* the reaction CH3CH2OH* → CH3CH2O* + H* on Ru(0001) precovered with 5.9 CH3 per nm², 1.02 nm² cell: r²SCAN+rVV10//rev-vdW-DF2 (remark: the same calculation in rev-vdW-DF2 missed its lab check on clean surfaces' barriers) ETS − EIS, with the adsorbed reactant as initial state 0.75 eV, Ea,rev (from separately adsorbed products) 1.45 eV
* hydrogen loss from adsorbed CH3NCHC(CH2)OH (CH3NCHC(CH2)OH* → CH3NCHC(CH2)O* + H*) on the Ni/Si-terminated NiSi(010) slab with bulk axes b < a < c: rev-vdW-DF2 (remark: this method missed its lab check) ETS − EIS, with the adsorbed reactant as initial state 0.31 eV, energy of the activated complex relative to the reactant in the gas phase -2.41 eV
* elementary step Al(CH3CH(CH2)CH3)2F(ads) → Al(CH3CH(CH2)CH3)2(ads) + F(ads) on ZrAl3(110) (D0₂₃ structure, Al termination): r²SCAN+rVV10//rev-vdW-DF2 (remark: the same calculation in rev-vdW-DF2 missed its lab check) ETS − EIS, with the adsorbed reactant as initial state 0.50 eV, energy of the activated complex relative to the reactant in the gas phase -1.48 eV
* the reaction Ir(MeCp)(chd)* → Ir(chd)* + (MeCp)* on Ir(111) precovered with 7.4 O per nm², 1.61 nm² cell, chd: 1,3-cyclohexadiene: RPBE//rev-vdW-DF2 (remark: an adsorbed state may be short-lived; the path may rise further; only an estimate, as no saddle converged; the reactant is unbound in this method, so this means little) ETS − EIS, with the adsorbed reactant as initial state 1.20 eV
* the reaction BH2OC(CH3)(CHC(CH3)(O))* → acac* + BH2* on Rh(100), acac: acetylacetonate: rev-vdW-DF2 (remark: this method missed its lab check; a lower, chelated state may have been missed; further bonds break past the saddle) ETS − EIS, with the adsorbed reactant as initial state 0.80 eV
* the reaction CH3CH2I* → C2H5* + I* on Mo(110) precovered with 5.3 Br per nm², 1.12 nm² cell: rev-vdW-DF2 (remark: this method missed its lab check on clean surfaces' barriers; the layer rearranges into a higher form than its reference, and a lower one may exist) ETS − EIS, with the adsorbed reactant as initial state 0.45 eV, Ea,rev (from separately adsorbed products) 1.71 eV, transition-state destabilization relative to the clean surface, both energies referenced to the gas (positive = less stable) 0.71 eV
* reaction Ti(N(CH3)2)2Cl* → Ti(N(CH3)2)Cl* + N(CH3)2* on Si/Ti-terminated C54-TiSi2(131) (axes a < b < c): RPBE//rev-vdW-DF2 ETS − EIS, with the adsorbed reactant as initial state 1.08 eV
* the reaction Al(N(CH3)2)* → Al* + N(CH3)2* on Al/Cu-terminated θ-CuAl2(101): rev-vdW-DF2 (remark: this method missed its lab check) ETS − EIS, with the adsorbed reactant as initial state 0.53 eV
* reaction Ni(EtCp)2* → Ni(EtCp)* + (EtCp)* on Al/Ni-terminated NiAl(110) precovered with 2.4 (EtCp) per nm², 1.64 nm² cell: RPBE//rev-vdW-DF2 (remark: the layer rearranges into a higher form than its reference, and a lower one may exist; the search may have missed a lower arrangement of the layer; DFT didn't follow the whole path; the saddle is mainly another motion than the bond's breaking; the reactant is unbound in this method, so this means little) ETS − EIS, with the adsorbed reactant as initial state 3.98 eV
* reaction Cu(Cp)* → Cu* + (Cp)* on Al/Cu-terminated η2-CuAl(001) (axes b < c < a): r²SCAN+rVV10//rev-vdW-DF2 (remark: the same calculation in rev-vdW-DF2 missed its lab check) ETS − EIS, with the adsorbed reactant as initial state 0.76 eV